DFT results

formula; space group; system; method; remark; result
AgPbF₆; P-1, no. 2; -; optB88-vdW; -; D(E) averaged from about 0.2 eV below to about 0.2 eV above E_F 0.498 states/eV per atom
Nb₃W₂Mo; P2/m, no. 10; uniaxial strain ∥ [001]: +2.25%; r2SCAN meta-GGA; -; "D(E) averaged from about 0.2 eV below to about 0.2 eV above E_F 0.632 states/eV per atom; total energy per atom referenced to zero strain 5.068 meV/atom; uniaxial stress (tension positive) 3.945 GPa"
MgTiZnGa; Pmmm, no. 47; -; WC; -; "D(E) averaged from about 0.2 eV below to about 0.2 eV above E_F 0.464 states/eV per atom; average band velocity magnitude at E_F 4.274 10⁵ m/s"
Pt₂CuGa; Fm-3m, no. 225; -; BEEF-vdW; -; "D(E) averaged from about 0.2 eV below to about 0.2 eV above E_F 0.479 states/eV per atom; average band velocity magnitude at E_F 6.390 10⁵ m/s"
Zr₂Co₂Ag; Immm, no. 71; under biaxial strain of +1.5% in the (001) plane, other dimensions fixed; TM; -; "D(E) averaged from about 0.2 eV below to about 0.2 eV above E_F 0.689 states/eV per atom; degree of spin polarisation around E_F 5.66 %; largest single-site spin moment (m_max) 0.649 μB"
Zr₃S₄Te₂; P3m1, no. 156; (0001) in-plane biaxial strain of -2%; DFT-LDA; -; D(E) averaged from about 0.2 eV below to about 0.2 eV above E_F 0.284 states/eV per atom
HfCuSiP; P4/nmm; -; DFT (PBEsol); -; "D(E) averaged from about 0.2 eV below to about 0.2 eV above E_F 0.164 states/eV per atom; isotropic shear modulus μ (Hill approximation) 99.68 GPa; Young's modulus (Voigt–Reuss–Hill average) 246.7 GPa; single-crystal elastic constant C11 296.4 GPa; single-crystal elastic constant C12 102.7 GPa; single-crystal elastic constant C13 97.78 GPa"
BaLaAu2Sn2; P-3m1; +0.5% uniaxial strain along [0001]; mTASK; -; D(E) averaged from about 0.2 eV below to about 0.2 eV above E_F 0.594 states/eV per atom
MoIr; P4/mmm, no. 123; -; r2SCAN meta-GGA; -; "D(E) averaged from about 0.2 eV below to about 0.2 eV above E_F 0.473 states/eV per atom; average band velocity magnitude at E_F 7.773 10⁵ m/s"
ordered Ba₀.₇₅Ca₀.₂₅; Cmmm, no. 65; -; MS1; -; D(E) averaged from about 0.2 eV below to about 0.2 eV above E_F 1.284 states/eV per atom
HfWSe₂Te₂; P3m1, no. 156; using the VWSe₂Te₂ cell parameters; r2SCAN+rVV10; -; D(E) averaged from about 0.2 eV below to about 0.2 eV above E_F 0.336 states/eV per atom
Lu₄CNO₂; I4/mmm, no. 139; -; WC; -; D(E) averaged from about 0.2 eV below to about 0.2 eV above E_F 0.165 states/eV per atom
CaAgGe; P6₃/mmc, no. 194; -; HISS+SOC; doubtful; D(E) averaged from about 0.2 eV below to about 0.2 eV above E_F 0.454 states/eV per atom
MoCu₂Ag; P4/mmm, no. 123; using the MoPt₂Ag cell parameters; optB88-vdW; -; "D(E) averaged from about 0.2 eV below to about 0.2 eV above E_F 0.622 states/eV per atom; average band velocity magnitude at E_F 4.308 10⁵ m/s"
MgYIr₄; F-43m, no. 216; -; HSE06 hybrid DFT; -; D(E) averaged from about 0.2 eV below to about 0.2 eV above E_F 0.697 states/eV per atom
Ca₃AgMg₂; P4/mmm, no. 123; using the Ca₃AgIn₂ cell parameters; DFT-LDA; -; D(E) averaged from about 0.2 eV below to about 0.2 eV above E_F 0.790 states/eV per atom
BaAs₃; C2/m, no. 12; (001) in-plane biaxial strain of -0.8%; r2SCAN meta-GGA; -; "D(E) averaged from about 0.2 eV below to about 0.2 eV above E_F 0.062 states/eV per atom; total energy per atom referenced to zero strain 0.919 meV/atom; average in-plane stress (tensile positive) -0.657 GPa"
TiRhAl₆; P4/mmm, no. 123; -; HISS; -; D(E) averaged from about 0.2 eV below to about 0.2 eV above E_F 0.208 states/eV per atom
Ag₂HfP₂; P-3m1, no. 164; -; DFT (PBEsol); -; "D(E) averaged from about 0.2 eV below to about 0.2 eV above E_F 0.110 states/eV per atom; isotropic shear modulus μ (Hill approximation) 52.08 GPa; Young's modulus (Voigt–Reuss–Hill average) 136.7 GPa; single-crystal elastic constant C11 193.9 GPa; single-crystal elastic constant C12 94.06 GPa; single-crystal elastic constant C13 91.64 GPa"
TiTaGe; Pmmn, no. 59; -; BEEF-vdW; -; D(E) averaged from about 0.2 eV below to about 0.2 eV above E_F 0.672 states/eV per atom
monteponite (CdO); -; (001) in-plane biaxial strain of +0.8%; WC; -; "D(E) averaged from about 0.2 eV below to about 0.2 eV above E_F 0.223 states/eV per atom; average band velocity magnitude at E_F 2.242 10⁵ m/s"
CaFePtSi₂; I-4m2, no. 119; -; HSE06 hybrid DFT; -; "D(E) averaged from about 0.2 eV below to about 0.2 eV above E_F 0.244 states/eV per atom; isotropic shear modulus μ (Hill approximation) 92.19 GPa; Young's modulus (Voigt–Reuss–Hill average) 223.8 GPa; single-crystal elastic constant C11 270.0 GPa; single-crystal elastic constant C12 70.74 GPa; single-crystal elastic constant C13 70.21 GPa"
AlB2-type ZrB₂; -; ε = -2.4% along [1-100], all other strain components zero; r2SCAN meta-GGA; -; "D(E) averaged from about 0.2 eV below to about 0.2 eV above E_F 0.092 states/eV per atom; total energy per atom referenced to zero strain 11.27 meV/atom; uniaxial stress (tension positive) -15.05 GPa"
HfVC; Pmn2₁, no. 31; -; BEEF-vdW; -; D(E) averaged from about 0.2 eV below to about 0.2 eV above E_F 0.722 states/eV per atom
ZnMnSn; P4/nmm, no. 129; using the MgMnSn cell parameters; TM; -; "D(E) averaged from about 0.2 eV below to about 0.2 eV above E_F 0.669 states/eV per atom; degree of spin polarisation around E_F -46.40 %; largest single-site spin moment (m_max) 3.677 μB"
SnVTe₄; P-6m2, no. 187; -; rVV10; -; "D(E) averaged from about 0.2 eV below to about 0.2 eV above E_F 0.546 states/eV per atom; degree of spin polarisation around E_F -1.02 %; largest single-site spin moment (m_max) 1.102 μB"
Co₂Sn₃Pb; Fmm2, no. 42; at p = 4 GPa; r2SCAN+SOC; -; D(E) averaged from about 0.2 eV below to about 0.2 eV above E_F 0.469 states/eV per atom
Ti₄Mo₃Pt; Pmmm, no. 47; -; HISS; -; D(E) averaged from about 0.2 eV below to about 0.2 eV above E_F 0.843 states/eV per atom
Si₃CGe₂; I-4m2, no. 119; uniaxial strain ∥ [110]: -1.2%; GFN1-xTB (tight binding); -; "D(E) averaged from about 0.2 eV below to about 0.2 eV above E_F 0.061 states/eV per atom; total energy per atom referenced to zero strain 0.900 meV/atom; uniaxial stress (tension positive) -1.222 GPa"
Fe₃PdO; Pm-3m, no. 221; using the Fe₃PdN cell parameters; r2SCAN meta-GGA; -; "D(E) averaged from about 0.2 eV below to about 0.2 eV above E_F 0.741 states/eV per atom; degree of spin polarisation around E_F -67.71 %; largest single-site spin moment (m_max) 2.788 μB"
Pt₄NbV₃; I4/mmm, no. 139; -; DFT (PBEsol); -; "D(E) averaged from about 0.2 eV below to about 0.2 eV above E_F 0.661 states/eV per atom; isotropic shear modulus μ (Hill approximation) 151.5 GPa; Young's modulus (Voigt–Reuss–Hill average) 381.8 GPa; single-crystal elastic constant C11 551.5 GPa; single-crystal elastic constant C12 79.40 GPa; single-crystal elastic constant C13 168.1 GPa"
Ta₂Nb₃V; R-3m, no. 166; -; DFT (PBEsol); -; D(E) averaged from about 0.2 eV below to about 0.2 eV above E_F 0.922 states/eV per atom